LDA predicts that the OsAl2(001) surface (I4/mmm) (8.3-Å-thick slab) has an electron work function of 3.1 eV.

HSE06 gives a slab cut parallel to the (001) plane of Au3Ag4 (around 12 angstroms thick, outermost silver swapped out for mercury) an electron work function of 4.4 eV.